Pb2SbTaO6 in Amm2
functional: DFT-PBEsol
hole effective mass (harmonic mean over directions): 0.609 mₑ

PbNb2O6 in R3, +1.5% biaxial strain in the (0001) plane
functional: RPBE
remark: doubtful
hole effective mass (harmonic mean over directions): 2.312 mₑ

ordered Mo0.5W0.5Te2 in P-6m2
functional: DFT-PBEsol
remark: doubtful
hole effective mass (harmonic mean over directions): 0.533 mₑ

TiSiO4 in F-43m, at 1.5 GPa
functional: DFT-PBEsol
remark: doubtful
hole effective mass (harmonic mean over directions): 1.628 mₑ

Pb3STe2 in I4/mmm, -1.6% biaxial strain in the (001) plane
functional: DFT-r2SCAN
hole effective mass (harmonic mean over directions): 0.108 mₑ
energy difference ΔE with respect to the unstrained lattice: 6.786 meV per atom
direction-averaged in-plane stress σip (positive for tension): -2.161 GPa

ordered Cd0.75Zn0.25S in Pm
functional: DFT (LDA)
hole effective mass (harmonic mean over directions): 0.313 mₑ

YLuO3 in P3m1, -2% biaxial strain in the (0001) plane
functional: DFT-r2SCAN
hole effective mass (harmonic mean over directions): 0.958 mₑ
direction-averaged in-plane stress σip (positive for tension): -6.599 GPa

Cd4Zn2S3Se3 in P3m1, +1.5% shear strain between [11-20] and [0001]
functional: DFT-PBEsol
hole effective mass (harmonic mean over directions): 0.274 mₑ
energy difference ΔE with respect to the unstrained lattice: 0.284 meV per atom
shearing stress (τ): 0.247 GPa

YGaAl4N6 in Cm, on the lattice of ScGaAl4N6
functional: revPBE
remark: doubtful
hole effective mass (harmonic mean over directions): 2.574 mₑ

chalcopyrite MgSiP2
functional: mBJ
hole effective mass (harmonic mean over directions): 0.432 mₑ

BaCaHf2O6 in I-42m, on the lattice of SrCaHf2O6
functional: DFT-r2SCAN
remark: doubtful
hole effective mass (harmonic mean over directions): 1.288 mₑ

MgSr2TeO6 in Fm-3m, on the lattice of MgBa2TeO6
functional: LAK
remark: doubtful
hole effective mass (harmonic mean over directions): 1.253 mₑ

Cd2ZnSeTe2 in Imm2, +1% biaxial strain in the (100) plane
functional: GLLB-SC
hole effective mass (harmonic mean over directions): 0.193 mₑ

Sr2MgWO6 in P4/mcc
functional: DFT-r2SCAN
remark: doubtful
hole effective mass (harmonic mean over directions): 1.654 mₑ

Pb3Zr2TiO9 in Amm2
functional: r2SCAN+rVV10
hole effective mass (harmonic mean over directions): 0.563 mₑ

ZrTi2GeO8 in P2, +3% uniaxial strain along [010]
functional: DFT-PBE
remark: doubtful
hole effective mass (harmonic mean over directions): 3.360 mₑ